First-principles data

a-InGaZnO4, In atom (with a share of the trapped electrons; neighbours O at 2.12, 2.23, 2.25, 2.29 and 2.40 Å; nearest metal Ga at 2.90 Å; 2.04 Å from the defect) at an O vacancy (charge 0; the missing O was bonded to 2 In, 1 Ga and 1 Zn; nearest metals Ga at 1.4 Å, In at 2.0 Å, Zn at 2.5 Å, In at 2.7 Å and Zn at 3.2 Å) | r2SCAN ΔSCF (remark: not checked against measurements; a learned potential made the glass) | core-level In 3d binding-energy shift (relative to its element's mean in the defect-free film): -0.43 eV